DFT results

## Mg₂Zn₃O₅ in No. 160, neutral Mg_Zn center (site 1 of 3), calculated in a cell of 30 atoms
PBE results
mean outward relaxation of the nearest neighbours around the defect: -0.020 Å
maximum host-atom displacement Δr_max: 0.037 Å

## CaIrO₃ in No. 63
PBEsol results
density of electronic states g(E) within roughly 0.4 eV on either side of the Fermi level: 0.486 states/eV per atom
spin polarization near the Fermi level: -14.03 %
highest spin magnetic moment among all atomic sites: 0.398 μB

## 1T-HfSe₂, two-dimensional structure, 4-layer stack
r2SCAN+rVV10 results
EA: 5.12 eV

## Zr₂CS MAX phase, Se_S center, substitution level 1/8
r2SCAN results
unit-cell edge length a: 3.435 Å
lattice constant c: 12.24 Å
mean dopant–neighbour distance over the 6 closest atoms: 2.739 Å
relative change in mean atomic volume: 0.825 %

## Ge₃Si (101̄0) in No. 186, 3.4 Å film with H-terminated surfaces
HSE06 results
EA: 2.81 eV

## beta-TaNO in No. 14, Si_N center, substitution level 1/8
PBE results
unit-cell edge length a: 5.165 Å
lattice parameter b: 5.104 Å
lattice constant c: 5.236 Å
mean dopant–neighbour distance over the 4 closest atoms: 1.951 Å
relative change in mean atomic volume: 2.969 %

## Sn₄S₅Se₃ in No. 156, neutral Se_Sn center (site 2 of 4), 36-atom supercell, elemental reference states
MACE-MPA-0+D3(BJ) (machine-learned potential) results
defect formation enthalpy ΔHf: 1.87 eV

## ZrAsBr in P3m1, sheet, 1 layer
PBE+D3(BJ) results
remark: doubtful
IP: 6.04 eV

## GaAl6P7 in Cm, Hg substituting for Al (site 3 of 6), 1 in 18
AM05 results
computed widest gap in the density of states around EF: 1.415 eV
computed HOMO-LUMO gap: 0.000 eV

## TiNbAl₆ in No. 12, neutral V_Al center (next to 8 Al, 3 Nb and 1 Ti), 24-atom supercell, elemental reference states
PBE results
defect formation enthalpy ΔHf: 2.71 eV

## Hf₂Ta₃C₅ in No. 166, N_C center (site 2 of 3), with 20% nitrogen
PBEsol results
density of electronic states g(E) within roughly 0.4 eV on either side of the Fermi level: 0.273 states/eV per atom

## Pt3NiSi4 in Pm, neutral Pt vacancy (site 3 of 3), 32-atom cell, from the pure elements
r2SCAN results
defect formation enthalpy ΔHf: 1.75 eV